When SnAsTe$_3$ (space group R3m, #160) is calculated with r²SCAN+rVV10, the permittivity at 633 nm (ε1) is 4.0 and the permittivity at 633 nm (ε2) is 39. We ran r2SCAN meta-GGA on Ti$_4$PtIn intermetallic (space group C2/m, #12) and found that its permittivity at 633 nm (ε1) is -0.06 and its permittivity at 633 nm (ε2) is 23.